Computed values

- Sr4Nb3O10 [I4/mmm]: r2SCAN, from the optical spectrum conduction-electron plasma energy 3.62 eV
- Na2Ni3O5 [No. 2]: r2SCAN+U shear modulus μ 71 GPa, elastic modulus (E) 177 GPa
- SiS2 [No. 14]: HSE06 computed electronic band gap 3.97 eV
- CrO2 [Pnma]: Boltzmann equation in r2SCAN+U (remark: without scattering by electrons or spins) lattice thermal conductivity anisotropy κ_max/κ_min at room temperature (r2SCAN+U) 2.96, r2SCAN+U phonon thermal conductivity at room temperature in the direction of poorest heat conduction 13.75 W/(m·K), orientation-averaged phonon thermal conductivity at room temperature from r²SCAN+U Boltzmann transport calculations 24.04 W/(m·K)